Simulation summary

According to r²SCAN, Mn2Pd2PtCu2 [C2/m] has a principal EFG component V$_{zz}$ at the Mn site of 1.76 ×10²¹ V/m², an EFG asymmetry parameter η at the Mn site of 0.77, an absolute value of eQV_zz/h at the manganese nucleus of 14.0 MHz, a highest NQR transition frequency for Mn of 3.85 MHz, a principal EFG component V$_{zz}$ at the Pd site of 2.84 ×10²¹ V/m² and an EFG asymmetry parameter η at the Pd site of 0.33.

According to r²SCAN, Zn$_{2}$(O$_{2}$)(SeO$_{4}$)$_{2}$ [P2$_{1}$/c, #14] has a principal EFG component V$_{zz}$ at the Zn site of -1.72 ×10²¹ V/m², an EFG asymmetry parameter η at the Zn site of 0.98, an absolute value of eQV_zz/h at the zinc nucleus of 5.09 MHz, a highest NQR transition frequency for Zn of 1.35 MHz, a principal EFG component V$_{zz}$ at the Se site of -1.68 ×10²¹ V/m² and an EFG asymmetry parameter η at the Se site of 0.84.

At the r2SCAN+U level, Ba$_{3}$FeF$_{9}$ [Pnma, #62] shows a principal EFG component V$_{zz}$ at the Fe site of -0.50 ×10²¹ V/m² and an EFG asymmetry parameter η at the Fe site of 0.82.

At the r²SCAN level, CaYPd4Al2 [P-6m2] shows a principal EFG component V$_{zz}$ at the Ca site of -2.80 ×10²¹ V/m², an EFG asymmetry parameter η at the Ca site of 0.00, an absolute value of eQV_zz/h at the calcium nucleus of 2.77 MHz, a highest NQR transition frequency for Ca of 0.593 MHz, a principal EFG component V$_{zz}$ at the Y site of -5.96 ×10²¹ V/m² and an EFG asymmetry parameter η at the Y site of 0.00.

At the r2SCAN+U level, BiFeF6 [R-3] shows a principal EFG component V$_{zz}$ at the F site of 9.25 ×10²¹ V/m² and an EFG asymmetry parameter η at the F site of 0.26.

At the r²SCAN level, Cu$_{2}$S (copper(I) sulfide) [Pnma, #62] shows a principal EFG component V$_{zz}$ at the S site of 2.61 ×10²¹ V/m², an EFG asymmetry parameter η at the S site of 0.91, an absolute value of eQV_zz/h at the sulfur nucleus of 4.37 MHz and a highest NQR transition frequency for S of 2.47 MHz.

At the r²SCAN level, Rh$_{2}$PtZn$_{4}$ [I4/mmm, #139] shows a principal EFG component V$_{zz}$ at the Rh site of 3.92 ×10²¹ V/m², an EFG asymmetry parameter η at the Rh site of 0.77, a principal EFG component V$_{zz}$ at the Zn site of 8.54 ×10²¹ V/m², an EFG asymmetry parameter η at the Zn site of 0.02, an absolute value of eQV_zz/h at the zinc nucleus of 25.2 MHz and a highest NQR transition frequency for Zn of 7.56 MHz.

At the r²SCAN level, Bi$_{3}$TaO$_{7}$ [C222$_{1}$, #20] shows a principal EFG component V$_{zz}$ at the Ta site of 3.94 ×10²¹ V/m², an EFG asymmetry parameter η at the Ta site of 0.95, an absolute value of eQV_zz/h at the tantalum nucleus of 302 MHz and a highest NQR transition frequency for Ta of 58.4 MHz.

According to r2SCAN+rVV10, BaIn4I6 [Cm] has a principal EFG component V$_{zz}$ at the Ba site of -1.42 ×10²¹ V/m², an EFG asymmetry parameter η at the Ba site of 0.76, an absolute value of eQV_zz/h at the barium nucleus of 8.12 MHz and a highest NQR transition frequency for Ba of 4.43 MHz.

At the r²SCAN level, CaAg$_{2}$Zn [Pnma, #62] shows a principal EFG component V$_{zz}$ at the Zn site of 4.10 ×10²¹ V/m², an EFG asymmetry parameter η at the Zn site of 0.14, an absolute value of eQV_zz/h at the zinc nucleus of 12.1 MHz and a highest NQR transition frequency for Zn of 3.62 MHz.

At the r2SCAN+rVV10 level, BaCd$_{2}$AsP [P3m1, #156] shows a principal EFG component V$_{zz}$ at the Ba site of -1.86 ×10²¹ V/m², an EFG asymmetry parameter η at the Ba site of 0.00, an absolute value of eQV_zz/h at the barium nucleus of 10.6 MHz, a highest NQR transition frequency for Ba of 5.32 MHz, a principal EFG component V$_{zz}$ at the As site of -0.98 ×10²¹ V/m² and an EFG asymmetry parameter η at the As site of 0.00.

According to r²SCAN, Li$_{2}$Sr$_{2}$Al(PO$_{4}$)$_{3}$ [P2$_{1}$/c, #14] has a principal EFG component V$_{zz}$ at the Al site of -0.48 ×10²¹ V/m², an EFG asymmetry parameter η at the Al site of 0.21, an absolute value of eQV_zz/h at the aluminum nucleus of 1.69 MHz and a highest NQR transition frequency for Al of 0.503 MHz.